Simulation summary

We ran RPA@r²SCAN on rhombohedral SnPbS2 (space group R-3m) and found that its formation energy is -0.59 eV per atom.
When NaZrPO5 (space group C2/c) is calculated with r²SCAN, the formation energy is -2.94 eV per atom.